DFT results

| compound | space group | system | functional | remark | surface energy per unit area [J m⁻²] |
|---|---|---|---|---|---|
| monoclinic HfLi₂Cs₂O₄ | C2/m, no. 12 | (110) slab | r2SCAN | - | 0.46 |
| orthorhombic ZnBa₂Se₃ | Pnma, no. 62 | (101) slab | r²SCAN+rVV10 | - | 0.61 |
| rhombohedral PtMgO₃ | R3c, no. 161 | (0001) slab | r2SCAN | may be polar | 2.07 |
| hexagonal Cd₂Hg | P6₃/mmc, no. 194 | (20-23) slab | r²SCAN+rVV10 | - | 0.64 |
| Bi2OI4 | P-1 | (101) surface | r²SCAN+rVV10 | perhaps lowered by a distortion | 0.17 |
| tetragonal TcW | P4₂/mmc, no. 131 | (112) slab | r2SCAN | - | 3.33 |
| orthorhombic BiGaNaSb₃ | Pnma, no. 62 | (102) slab | r²SCAN+rVV10 | may be polar | 0.57 |
| Ir4Ge3Sb6Te3 | R-3 | (01-12) surface | r2SCAN | may be polar | 1.10 |
| hexagonal AlTiOs₂ | P6₃/mmc, no. 194 | (10-10) slab | r2SCAN | - | 2.09 |
| cubic AgSc₃N | Pm-3m, no. 221 | (110) slab | r2SCAN | - | 1.63 |
| CsNaY3(O2)F9 | P-6m2 | (10-10) surface | r²SCAN+rVV10 | - | 0.68 |
| orthorhombic TaMnO₄ | Cmmm, no. 65 | (100) slab | r2SCAN | - | 0.39 |
| tetragonal LaPb₄TlSe₆ | I4₁/amd, no. 141 | (101) slab | r²SCAN+rVV10 | - | 0.39 |
| tetragonal Ti₂PbBaO₆ | I4mm, no. 107 | (100) slab | r2SCAN | - | 1.14 |
| hexagonal tantalum mononitride (TaN) | P-62m, no. 189 | (21-30) slab | r2SCAN | - | 3.07 |
| ZnAlSiAsTe3 | Cm | (001) surface | r2SCAN | may be polar | 0.65 |